Task: estimate the ωB97M-V/SMD//B3LYP-D4 result for the second transition state in the aqueous cleavage of the Ta-O bond of TaO(OH)2-OTaO(OH)2 (a cluster model of Ta2O5) by two HF (3 further explicit waters, etchant at 1 mol/L, its parts already together, a path on which the metal first binds the new group; at this point: Ta-F forms and H transfer).
Answer: Wiberg index of the scissile Ta–O bond to the leaving group 0.94, IAO net charge q(Ta) of the central atom 2.08 e and IAO charge on the leaving O -0.79 e